First-principles data

ordered AgGa0.5Al0.5S2 (I-4, No. 82), (001) in-plane biaxial strain of +2.4%, no out-of-plane cell relaxation
functional: PBEsol
lowest zone-center optical phonon frequency (negative if imaginary): 40.64 1/cm

lanthanum disilicate (P21/m, No. 11), (001) in-plane biaxial strain of +1.5%, no out-of-plane cell relaxation
functional: r2SCAN
lowest zone-center optical phonon frequency (negative if imaginary): 59.00 1/cm
relative permittivity εr (electronic contribution, averaged over directions): 3.118
mean long-wavelength refractive index: 1.766
measured: unstrained La2Si2O7 (phase not stated): refractive index = 1.752 (at 589 nm, least principal value)

Ag-Al compound AgAl (Pmmn, No. 59), (010) in-plane biaxial strain of +2.4%
functional: PET-MAD-S 1.6 (machine-learned potential)
lowest zone-center optical phonon frequency (negative if imaginary): 94.15 1/cm

ordered Mg0.25Zn0.75S0.5Te0.5 (P3m1, No. 156)
functional: PET-OMAD-S (machine-learned potential)
lowest zone-center optical phonon frequency (negative if imaginary): 35.14 1/cm

W-Ni compound WNi (R-3m, No. 166)
functional: PET-OMat-S (machine-learned potential)
lowest zone-center optical phonon frequency (negative if imaginary): 103.8 1/cm

Be (P63/mmc), +0.8% biaxial strain in the (0001) plane
functional: PET-MAD-S 1.6 (machine-learned potential)
lowest zone-center optical phonon frequency (negative if imaginary): 462.0 1/cm

TiWC (titanium tungsten carbide) (P3m1, No. 156)
functional: RPBE
lowest zone-center optical phonon frequency (negative if imaginary): 175.7 1/cm

4H-SiC (P63mc), -2.4% biaxial strain in the (0001) plane
functional: PET-OMAD-S+D3(BJ) (machine-learned potential)
lowest zone-center optical phonon frequency (negative if imaginary): 189.7 1/cm